DFT results

Calculations on SnPbSi₂ [R3m, No. 160] with PET-OMat-S (machine-learned potential) (remark: doubtful: the cell and its end members may not have kept one structure) yield an alloy formation enthalpy from the R3m parent compounds SnSi₃ and SnPb₃ of 143.0 meV atom⁻¹.